DFT results

formula & symmetry & method & result \\
\hline
La$_2$NiAg$_2$ & C2/m & r²SCAN & elastic constant (C44) 20.7 GPa; elastic constant (C55) 24.2 GPa; elastic constant (C66) 12.3 GPa; elastic constant (C15) 4.6 GPa; elastic constant (C25) 3.0 GPa; elastic constant (C35) 6.5 GPa \\
C$_{16}$H$_{16}$O$_3$ & P-1 & r2SCAN+rVV10 & elastic constant (C11) 16.2 GPa; elastic constant (C12) 7.2 GPa; elastic constant (C13) 6.2 GPa; elastic constant (C22) 23.4 GPa; elastic constant (C23) 9.3 GPa; elastic constant (C33) 22.3 GPa \\
Ta$_2$WGa$_2$ & P4/mbm & r²SCAN & elastic constant (C11) 319 GPa; elastic constant (C12) 200 GPa; elastic constant (C13) 149 GPa; elastic constant (C33) 315 GPa; elastic constant (C44) 162 GPa; elastic constant (C66) 122 GPa \\
ordered Mg$_{0.5}$Cd$_{0.5}$O & Pmmn & r²SCAN & elastic constant (C44) 83.4 GPa; elastic constant (C55) 64.7 GPa; elastic constant (C66) 87.0 GPa \\
BaAl$_2$S$_4$ & P4/nbm & r2SCAN+rVV10 & elastic constant (C11) 63.3 GPa; elastic constant (C12) 19.1 GPa; elastic constant (C13) 19.5 GPa; elastic constant (C33) 112 GPa; elastic constant (C44) 20.4 GPa; elastic constant (C66) 15.2 GPa \\
ordered Y$_3$SiSe$_{0.5}$S$_{1.5}$ & C2/m & r²SCAN & elastic constant (C44) 78.5 GPa; elastic constant (C55) 46.7 GPa; elastic constant (C66) 45.1 GPa; elastic constant (C15) 16.2 GPa; elastic constant (C25) -8.3 GPa; elastic constant (C35) -6.3 GPa \\
γ-CuMoO$_4$ & P-1 & r²SCAN & elastic constant (C45) 10.1 GPa; elastic constant (C46) 4.0 GPa; elastic constant (C56) 12.0 GPa \\
Ti$_5$Si$_2$Sb$_2$ & Cmce & r²SCAN & elastic constant (C11) 210 GPa; elastic constant (C12) 86.6 GPa; elastic constant (C13) 75.4 GPa; elastic constant (C22) 232 GPa; elastic constant (C23) 51.2 GPa; elastic constant (C33) 232 GPa \\
MgZn$_2$Ga$_3$ & Cmmm & r²SCAN & elastic constant (C44) 8.8 GPa; elastic constant (C55) 9.3 GPa; elastic constant (C66) 15.8 GPa \\
NaCuO$_2$ & C2/m & r²SCAN & elastic constant (C44) 52.0 GPa; elastic constant (C55) 24.8 GPa; elastic constant (C66) 23.7 GPa; elastic constant (C15) 13.4 GPa; elastic constant (C25) 8.1 GPa; elastic constant (C35) 28.4 GPa \\
ZnSi64 & P-43m & r²SCAN & elastic constant (C11) 154 GPa; elastic constant (C12) 64.6 GPa; elastic constant (C44) 70.0 GPa \\
RhCu5 & C2/m & r²SCAN & elastic constant (C11) 261 GPa; elastic constant (C12) 162 GPa; elastic constant (C13) 117 GPa; elastic constant (C22) 218 GPa; elastic constant (C23) 153 GPa; elastic constant (C33) 267 GPa \\
Sr3Bi2V3O14 & P-1 & r²SCAN & elastic constant (C24) -7.1 GPa; elastic constant (C25) -0.9 GPa; elastic constant (C26) -4.9 GPa; elastic constant (C34) -3.1 GPa; elastic constant (C35) -4.4 GPa; elastic constant (C36) 5.9 GPa \\
C$_9$H$_7$I$_2$Mo & P-1 & r2SCAN+rVV10 & elastic constant (C24) 0.9 GPa; elastic constant (C25) -2.2 GPa; elastic constant (C26) 0.9 GPa; elastic constant (C34) 5.0 GPa; elastic constant (C35) -0.9 GPa; elastic constant (C36) -1.5 GPa \\
V$_6$MnRu & Amm2 & r²SCAN & elastic constant (C11) 257 GPa; elastic constant (C12) 77.4 GPa; elastic constant (C13) 152 GPa; elastic constant (C22) 286 GPa; elastic constant (C23) 77.7 GPa; elastic constant (C33) 266 GPa \\
ordered ZnSn$_{0.5}$Ge$_{0.5}$P$_2$ & I-4 & r²SCAN & elastic constant (C11) 122 GPa; elastic constant (C12) 55.4 GPa; elastic constant (C13) 56.9 GPa; elastic constant (C33) 124 GPa; elastic constant (C44) 63.0 GPa; elastic constant (C66) 62.0 GPa \\